HfLi₂Cs₂Se₄ (space group C222) | r2SCAN+rVV10 | shear modulus μ: 13 GPa | elastic modulus: 31 GPa
AlLa₃Se₆ (space group Cmc2₁), (221) surface | DFT (r2SCAN) | surface energy σ: 0.50 J/m^2
AlTi₃N (space group Cmcm), (001) surface | DFT (r2SCAN) | surface energy σ: 2.12 J/m^2
GaCoMn₂ (space group Imm2) | DFT (r2SCAN) | volume: 13.1 A^3/atom
InY₂Ge₂ (space group P4/mbm), (221) surface | DFT (r2SCAN) | surface energy σ: 0.95 J/m^2
TlPd₆Zr (space group P4/mmm) | DFT (r2SCAN) | volume: 16.3 A^3/atom
MnNa₆Te₄ (space group P6₃mc) | r2SCAN+rVV10 | mass density: 3.54 g/cc | decomposition energy (negative if stable): 6 meV atom⁻¹ | cohesion energy: 2.86 eV per atom
IrCaGe₂ (space group Immm), (103) surface | DFT (r2SCAN) | surface energy σ: 0.91 J/m^2
BiIn2S4 (space group Imma) | r2SCAN+rVV10 | formation energy per atom: -0.55 eV per atom
W₂MnYO₈ (space group P-1), neutral O vacancy (V(O)) | r2SCAN+U | change in net spin moment caused by a single vacancy: 2 μB
Tl8PbSnTe6 (space group I4/m) | r2SCAN+rVV10 | shear modulus μ: 18 GPa | elastic modulus: 46 GPa
InZn₃CuS₅ (space group C222₁) | DFT (r2SCAN) (remark: no self-trapped carrier was found) | self-trapping energy of the hole polaron: 0.00 eV
Zr30AlSn18Si5 (space group R-3m) | DFT (r2SCAN) | shear modulus μ: 78 GPa | elastic modulus: 192 GPa
LiBi (space group P4/mmm), (101) surface | DFT (r2SCAN) | electron work function: 3.99 eV
HfZr4N4 (space group I4/m), (001) surface | DFT (r2SCAN) (remark: on (001), next to Zr) | activation barrier Ea for CH₄(ads) dissociation calculated with the r2SCAN functional: 1.15 eV | dissociative adsorption barrier of gas-phase CH₄ (r2SCAN): 1.015 eV | transition-state (TS) energy for CH₄ splitting at the r2SCAN level: 1.02 eV
Zn₄Ag₅Mg (space group P4/mmm) | DFT (r2SCAN) | formation energy per atom: -0.07 eV per atom
Cu₃Pd₂Ca (space group P6/mmm), (21-31) surface | DFT (r2SCAN) | electron work function: 3.97 eV
V₈AuCa₇O₁₆ (space group C2/m) | hybrid DFT (HSE06) | calculated band gap: 1.69 eV
HgAg₂SiS₄ (space group I-42m) | DFT (r2SCAN) | volume: 22.4 A^3/atom
WNa₄O₅ (space group P-1) | an optimally tuned hybrid (PBE-based, with a spin-orbit correction) | offset of the lowest direct gap above the band gap, calculated with the optimally tuned hybrid: 0.05 eV
cubic V₃Si | DFT (r2SCAN) (remark: the magnetic order is undecided) | max. atomic moment: 0.18 μB | magnetic polarization J: 0.17 T | modulus of the electron spin polarization P(EF): 32 % | energy of the lowest non-ferromagnetic order relative to the ferromagnetic state: 4 meV per magnetic atom
Sc₂GeTe (space group R-3m), (10-14) surface | the study of adsorption in HSE06+D4 (starting from r2SCAN's structures) | ΔE_ads of O (HSE06-D4): -0.89 eV
Nb₂Ti₃ (space group I4/mmm), (107) surface | r2SCAN+rVV10 | electron work function: 4.08 eV
BiIn4Te3 (space group I4/mmm), interstitial O | r2SCAN+rVV10 | single-atom oxygen binding energy in the host: 1.35 eV | relaxation volume of one O interstitial: 12.5 Å3 | total magnetic moment of the cell with one extra O atom relative to the pristine cell: 0.00 μB